First-principles data

Within sX-LDA, alpha-TiAu is found to have a calculated band gap of 0.00 eV.
Within DFT-PBEsol, CaLa2Ga (space group P4mm) is found to have an elastic Debye temperature of 193.8 K.
Within DFT-r2SCAN, NbInSn (space group Cmcm) is found to have a lattice constant a of 3.989 Å, a lattice constant b of 15.27 Å, a lattice constant c of 4.096 Å, a density of 8.691 g/cm³ and a mean distance to the nearest neighbour of 2.880 Å.
RuPtGa2 (space group Fm-3m) was studied in LAK (remark: doubtful), where its mean Fermi velocity equals 4.472 10⁵ m/s.
Within HISS, fergusonite lutetium orthotantalate (space group C2/c) (-1.5% uniaxial strain along [001], other dimensions held) is found to have a calculated band gap of 6.56 eV.
Within SCAN0, Lu2BiSbO6 (space group R3) (+0.5% biaxial strain in the (0001) plane) is found to have a calculated band gap of 4.98 eV.
Within DFT-HSE06, K2AsBr5 (space group C2) is found to have a calculated band gap of 2.87 eV.
Cd4MgS4Se (space group R3m) was studied in PBEsol+D3, where its volume equals 24.2 Å³ per atom.